DFT results

crystal & space group & functional & remark & result \\
\hline
GeSi11 & P3m1, #156 & DFT-PBEsol & doubtful: the gap is so narrow that the bands may be inverted & hole mass (harmonic mean over directions) 0.241 m_e \\
CaBeZnTe3 & P3m1, #156 & DFT-PBEsol & - & hole mass (harmonic mean over directions) 0.438 m_e \\
MgBeSi2P4 & I-4, #82 & DFT-PBEsol & - & hole mass (harmonic mean over directions) 0.369 m_e; shear modulus (Hill average) 45.98 GPa; Young's modulus (Hill average) 117.1 GPa; elastic constant C11 129.0 GPa; elastic constant C12 60.93 GPa \\
Ba3ZnO4 & R-3c, #167 & DFT-r2SCAN & - & hole mass (harmonic mean over directions) 1.083 m_e \\
NaAgPtCl6 & P312, #149 & DFT-PBEsol & doubtful & hole mass (harmonic mean over directions) 2.114 m_e \\
ScBi3S6 & R-3, #148 & DFT (LDA) & - & hole mass (harmonic mean over directions) 0.803 m_e \\
NaLi3Be2TeS3 & Cm, #8 & DFT-r2SCAN & - & hole mass (harmonic mean over directions) 0.782 m_e; highest zone-centre vibration of the computed cell 602.8 cm⁻¹ \\
In3GaBi4S4 & P1, #1 & BEEF-vdW & - & hole mass (harmonic mean over directions) 0.230 m_e; energy of mixing from InBiS and GaBiS in the C2/m structure 0.884 meV/atom \\
Sb2ScAlO6 & R3m & DFT (LDA) & - & hole mass (harmonic mean over directions) 1.529 m_e; shear modulus (Hill average) 45.16 GPa; Young's modulus (Hill average) 119.2 GPa; elastic constant C11 224.6 GPa; elastic constant C12 100.8 GPa; elastic constant C13 46.29 GPa \\
RbAgSe & P4/nmm, #129 & TASK & doubtful & hole mass (harmonic mean over directions) 0.968 m_e \\
Al4NP2As & P-4m2 & DFT-PBEsol & doubtful & hole mass (harmonic mean over directions) 0.305 m_e \\
Ba2P2O7 & C2/m, #12 & DFT-r2SCAN & doubtful & hole mass (harmonic mean over directions) 2.892 m_e \\
Rb6Te2SeS & P3, #143 & DFT-r2SCAN & doubtful & hole mass (harmonic mean over directions) 1.770 m_e \\
Cs2GaScO4 & P2/m, #10 & DFT-r2SCAN & - & hole mass (harmonic mean over directions) 1.002 m_e \\
CuAsO4 & I-4 & DFT-r2SCAN & - & hole mass (harmonic mean over directions) 2.473 m_e \\
Y4Se3OF4 & I4mm, #107 & DFT-PBEsol & - & hole mass (harmonic mean over directions) 0.570 m_e; highest zone-centre vibration of the computed cell 608.0 cm⁻¹ \\